Computed values

* a single V adatom on Ru(0001), with a full layer of H in fcc hollows: r²SCAN+rVV10 (remark: this method missed its lab check on metal adatoms; one such structure, met by chance) adsorption energy from the free atom, once it has entered or rearranged the surface -3.870 eV
* a single Cr adatom on bare Si(100), with buckled dimers (p(2×2)): r²SCAN+rVV10 (remark: this method missed its lab check on metal adatoms; probably depends on the cell's size; one such structure, met by chance) adsorption energy from the free atom, once it has entered or rearranged the surface -3.560 eV
* single Ir atom adsorbed at an A-type, square-microfaceted step of Ti(0001): GGA-PBEsol (remark: the same calculation in r2SCAN+rVV10 missed its lab check on metal adatoms; one such structure, met by chance) adsorption energy from the free atom, once it has entered or rearranged the surface -9.930 eV